{"formula": "Ga2O3 in the amorphous phase", "case": "Ga atom (bonded to 5 O; 2.16 Å from the defect) at an O vacancy holding one H (charge -1; as H on metal; the missing O was bonded to 3 Ga; nearest metals Ga at 1.7 Å, Ga at 1.9 Å, Ga at 2.2 Å, Ga at 2.7 Å and Ga at 3.2 Å)", "xc": "HSE06 on r2SCAN geometries", "remark": "such values missed their lab check; a learned potential made the glass; metals trap two of the electrons, and in HSE06 such forms are almost never as stable as charge +1", "⁷¹Ga C_Q [MHz]": -18.1}
{"formula": "gas-phase dissociation OsMe⁺ → Os⁺ + CH3", "xc": "ωB97M-V//ωB97X-D3(BJ)", "remark": "not checked against measurements", "dissociation energy D_0 [eV]": 3.12}
{"formula": "gas-phase dissociative attachment (e + Ta(GeH3)Cl4 → GeH3 + TaCl4⁻)", "xc": "PBE0-D3(BJ)//ωB97X-D3(BJ)", "remark": "not checked against measurements; a ground state's spin is unsure", "0 K thermochemical limit for the reaction [eV]": 0.02}
{"formula": "indium gallium zinc oxide", "sg": "#10", "case": "V_Ga-H_i, Ga and Zn ordered in rows, charge -1, spin 1/2, about C1 symmetry, nucleus: O with 2 Ga at 1.89 to 2.18 Å and 2 Zn at 1.98 to 1.99 Å, 2.55 Å from the atom with the most spin", "xc": "DD-PBE0 on HSE06 geometries", "remark": "this charge is never the stable one", "¹⁷O hyperfine coupling (Axx + Ayy + Azz)/3 [MHz]": -24.0, "anisotropic ¹⁷O hyperfine coupling constant b (A∥ = a + 2b) [MHz]": -15.5, "spin-up minus spin-down electron count in the atom's Voronoi cell [electrons]": 0.087}
{"formula": "alpha-quartz SiO2", "sg": "P3221", "case": "Se on O's site, net spin 2 μB at charge +2 and 1 μB at charge +1, in a metastable form at charge +2", "xc": "DD-r2SCAN", "remark": "the carrier changes its orbital on the way; one vibration describes it poorly; such barriers missed their lab check, and real ones can be far lower", "classical hole-capture energy barrier from the crossing of the configuration-coordinate curves, initial charge +1 [eV]": 0.00, "Marcus hole-capture barrier, q = +1 [eV]": 0.02}
{"formula": "aqueous cleavage of the Ge-O bond of Ge(OH)3-OSiH3 (a cluster model of SiGe's oxide) by two HF", "case": "3 further explicit waters, etchant at 1 mol/L, its parts already together, a second alternative to the lowest path found, associative path", "xc": "ωB97M-V/SMD//B3LYP-D4", "remark": "this method missed its lab check", "Gibbs energy of activation at 25 °C taken as the largest increase from the reactants or any preceding minimum [kJ mol⁻¹]": 41.5}
{"formula": "Ru(acac)3 adsorbed on W(110), with half a layer of O in threefold hollows (2×1)", "case": "coverage 0.59 per nm², intact", "xc": "rev-vdW-DF2", "remark": "not checked against measurements; partly dissociated, with a bond stretched by over 18%", "adsorption energy (negative if bound) [eV]": -1.92}
{"formula": "hydroxylated monoclinic HfO2(001) surface (7.6 bridging OH/nm²)", "case": "surface O atom (bonded to 2 Hf, and to Hf of the adsorbate; 0.6 Å below the adsorbate-free surface's top heavy atom; one of 2 alike) beside the adsorbed product of the step O-H* + Hf(NEtMe)4 → O-Hf(NEtMe)3* + HNEtMe, surface coverage 0.95 nm⁻²", "xc": "r2SCAN+rVV10", "remark": "the product may have lower forms", "shortest O–Hf bond length [Å]": 2.04, "maximum bond distance r_max(O–Hf) [Å]": 2.16, "surface–adsorbate O–Hf bond length [Å]": 2.15}
{"formula": "the second transition state in the aqueous cleavage of the Si-O bond of Si(CH3)(OH)2-OSi(OH)3 (a cluster model of a low-k organosilicate) by F⁻", "case": "3 further explicit waters, etchant at 1 mol/L, associative path; at this point: Si-O breaks", "xc": "B3LYP-D4/C-PCM", "distance between the central Si and the leaving O [Å]": 2.270, "imaginary-mode frequency νi (magnitude) [cm-1]": 137}
{"formula": "reaction intermediate of CuI + Zn(C2H5)2 → Cu(C2H5) + Zn(C2H5)I (ligand exchange, gas phase)", "case": "singlet, containing both reactant and product bonds, off the reaction pathway", "xc": "ωB97X-D3(BJ)", "S_rel (298 K, 1 bar, separated reactants as zero) [J/(mol K)]": -149.4, "length of the additional Cu-Zn bond between the two reactants [Å]": 2.34, "Mayer bond order for the additional inter-reactant Cu-Zn bond": 0.26, "Hirshfeld fragment charge (first reactant) [e]": 0.02}
{"formula": "free-standing (101) slab of tetragonal (P42/nmc) HfO2 with 6 cation layers", "case": "indexed to lattice parameters 3.6, 3.6 and 5.2 Å, clean slab, each 45 Å² surface cell containing 1 O vacancy and 2 Nd on outermost-layer Hf sites", "xc": "r2SCAN+rVV10", "remark": "not checked against measurements; the doped film is only metastable", "solution energy (taking up hexagonal Nd2O3 and giving off monoclinic HfO2) [eV per Nd]": -1.079, "ΔE_vac(doped) − ΔE_vac(undoped) with ΔE_vac taken as dopant-side face minus far face [eV]": -0.31}
{"formula": "the reaction AlBrCl2* → AlCl2* + Br* on Al-terminated Al3Ti(110)", "xc": "RPBE//rev-vdW-DF2", "remark": "this method puts whole depositions too far uphill", "energy of reaction with all species adsorbed separately [eV]": 0.05}